compound & symmetry & system & functional & remark & result \\
\hline
ZnInGaO$_4$ & R3m & P dopant on a Zn site & HSE06 & this charge state isn't settled & nearest-neighbour P–O distance, charge state +3 1.55 angstrom; Δr(P) from the lattice site, q = +3 0.18 angstrom \\
ferroelectric LiNbO3 & R3c & P on Li's site & HSE06 & - & nearest-neighbour P–O distance, charge state 0 1.67 angstrom; Δr(P) from the lattice site, q = 0 1.01 angstrom \\
HfO2 & P42/nmc & P on O's site & DD-RSH-CAM & this charge state isn't settled & nearest-neighbour P–O distance, charge state +7 1.64 angstrom; Δr(P) from the lattice site, q = +7 1.64 angstrom; nearest-neighbour P–Hf distance, charge state -1 2.40 angstrom; Δr(P) from the lattice site, q = -1 0.34 angstrom \\
Cu$_2$O & Pn$\bar{3}$m & P dopant on a Cu site & DD-RSH-CAM & this charge state isn't settled & nearest-neighbour P–O distance, charge state +1 1.59 angstrom; Δr(P) from the lattice site, q = +1 0.78 angstrom; nearest-neighbour P–O distance, charge state -1 1.56 angstrom; Δr(P) from the lattice site, q = -1 0.90 angstrom; nearest-neighbour P–O distance, charge state -2 1.57 angstrom; Δr(P) from the lattice site, q = -2 0.99 angstrom \\
alpha-NbO2 & I41/a & interstitial P & r²SCAN & this charge state isn't settled & nearest-neighbour P–O distance, charge state +1 1.68 angstrom; nearest-neighbour P–O distance, charge state -1 1.83 angstrom; nearest-neighbour P–Nb distance, charge state -2 2.39 angstrom; nearest-neighbour P–O distance, charge state -3 2.38 angstrom \\
tetragonal PbTiO3 & P4mm & interstitial P & HSE06 & - & nearest-neighbour P–O distance, charge state +5 1.62 angstrom; nearest-neighbour P–O distance, charge state +3 1.68 angstrom; nearest-neighbour P–O distance, charge state -1 1.65 angstrom \\
HfSiO$_4$ & I4$_1$/amd & interstitial P & DD-RSH-CAM & - & nearest-neighbour P–O distance, charge state +5 1.48 angstrom; nearest-neighbour P–O distance, charge state +3 1.53 angstrom; nearest-neighbour P–O distance, charge state +1 1.58 angstrom; nearest-neighbour P–O distance, charge state -1 1.84 angstrom; nearest-neighbour P–Si distance, charge state -3 2.13 angstrom; nearest-neighbour P–Si distance, charge state -5 2.12 angstrom \\
B1 MgO & - & P dopant on a Mg site & HSE06 & this charge state isn't settled & nearest-neighbour P–O distance, charge state +3 1.75 angstrom; Δr(P) from the lattice site, q = +3 0.00 angstrom; nearest-neighbour P–O distance, charge state +1 1.71 angstrom; Δr(P) from the lattice site, q = +1 0.34 angstrom \\
rhombohedral YOF & - & P dopant on an Y site & DD-RSH-CAM & - & nearest-neighbour P–O distance, charge state +2 1.52 angstrom; Δr(P) from the lattice site, q = +2 0.93 angstrom; nearest-neighbour P–O distance, charge state 0 1.61 angstrom; Δr(P) from the lattice site, q = 0 0.63 angstrom \\
ζ-Nb$_2$O$_5$ & - & P dopant on a Nb site & DD-RSH-CAM & - & nearest-neighbour P–O distance, charge state +4 1.51 angstrom; Δr(P) from the lattice site, q = +4 0.88 angstrom; nearest-neighbour P–O distance, charge state +2 1.50 angstrom; Δr(P) from the lattice site, q = +2 0.61 angstrom; nearest-neighbour P–O distance, charge state 0 1.49 angstrom; Δr(P) from the lattice site, q = 0 0.54 angstrom \\
bromellite (BeO) & - & P dopant on an O site & r²SCAN & - & nearest-neighbour P–O distance, charge state +5 1.61 angstrom; Δr(P) from the lattice site, q = +5 1.36 angstrom; nearest-neighbour P–O distance, charge state +2 1.76 angstrom; Δr(P) from the lattice site, q = +2 0.42 angstrom; nearest-neighbour P–Be distance, charge state +1 1.92 angstrom; Δr(P) from the lattice site, q = +1 0.29 angstrom \\
rutile TiO2 & P42/mnm & P on O's site & DD-RSH-CAM & this charge state isn't settled & nearest-neighbour P–O distance, charge state +7 1.50 angstrom; Δr(P) from the lattice site, q = +7 2.65 angstrom; nearest-neighbour P–O distance, charge state +5 1.57 angstrom; Δr(P) from the lattice site, q = +5 1.60 angstrom; nearest-neighbour P–O distance, charge state +4 1.57 angstrom; Δr(P) from the lattice site, q = +4 1.58 angstrom \\
hexagonal GeO$_2$ & - & P dopant on an O site & HSE06 & - & nearest-neighbour P–O distance, charge state +1 1.64 angstrom; Δr(P) from the lattice site, q = +1 0.98 angstrom; nearest-neighbour P–Ge distance, charge state 0 2.22 angstrom; Δr(P) from the lattice site, q = 0 0.74 angstrom; nearest-neighbour P–Ge distance, charge state -1 2.19 angstrom; Δr(P) from the lattice site, q = -1 0.85 angstrom \\
WO3 & P21/c & P on W's site & r²SCAN & - & nearest-neighbour P–O distance, charge state +3 1.50 angstrom; Δr(P) from the lattice site, q = +3 0.78 angstrom; nearest-neighbour P–O distance, charge state +2 1.48 angstrom; Δr(P) from the lattice site, q = +2 0.75 angstrom; nearest-neighbour P–O distance, charge state -1 1.51 angstrom; Δr(P) from the lattice site, q = -1 0.52 angstrom \\
cubic Sc$_2$O$_3$ & - & interstitial P & HSE06 & - & nearest-neighbour P–O distance, charge state +5 1.53 angstrom; nearest-neighbour P–O distance, charge state +3 1.61 angstrom; nearest-neighbour P–O distance, charge state +1 1.71 angstrom; nearest-neighbour P–O distance, charge state -1 1.66 angstrom \\
ferroelectric orthorhombic ZrO$_2$ & - & interstitial P & HSE06 & this charge state isn't settled & nearest-neighbour P–O distance, charge state +5 1.68 angstrom; nearest-neighbour P–O distance, charge state +3 1.57 angstrom; nearest-neighbour P–O distance, charge state +1 1.65 angstrom \\
β-Ga2O3 & C2/m & P on O's site, on the 4i site with 3 Ga neighbours at a mean 1.87 Å & r²SCAN & - & nearest-neighbour P–O distance, charge state +5 1.59 angstrom; Δr(P) from the lattice site, q = +5 1.33 angstrom; nearest-neighbour P–O distance, charge state +1 1.75 angstrom; Δr(P) from the lattice site, q = +1 0.54 angstrom; nearest-neighbour P–Ga distance, charge state 0 2.17 angstrom; Δr(P) from the lattice site, q = 0 0.25 angstrom \\
low quartz (SiO$_2$) & - & P dopant on an O site & HSE06 & this charge state isn't settled & nearest-neighbour P–O distance, charge state +5 1.69 angstrom; Δr(P) from the lattice site, q = +5 1.65 angstrom; nearest-neighbour P–O distance, charge state +3 1.79 angstrom; Δr(P) from the lattice site, q = +3 1.46 angstrom; nearest-neighbour P–O distance, charge state +2 1.84 angstrom; Δr(P) from the lattice site, q = +2 1.07 angstrom \\
hexagonal La$_2$O$_3$ & P$\bar{3}$m1 & interstitial P & DD-RSH-CAM & this charge state isn't settled & nearest-neighbour P–O distance, charge state +5 1.51 angstrom; nearest-neighbour P–O distance, charge state +3 1.58 angstrom; nearest-neighbour P–O distance, charge state -1 1.65 angstrom \\